Calculated properties

With r2SCAN+rVV10, we obtain for Au substituting for Fe in Sc2FeCo3 (space group R-3m) (1 in 4) an electronic density of states near the Fermi level (within about 0.4 eV) of 0.807 states/eV per atom, a spin polarization ratio near the Fermi energy of -45.74 %, a total magnetic moment per cell of 18.93 Bohr magnetons and a largest local spin magnetic moment μ_spin of 2.595 Bohr magnetons. Calculations on Ge at the Al position (Ge_Al) in Al2ScSi (space group #123) (1 out of 16) with DFT-LDA yield an electronic density of states near the Fermi level (within about 0.4 eV) of 0.404 states/eV per atom.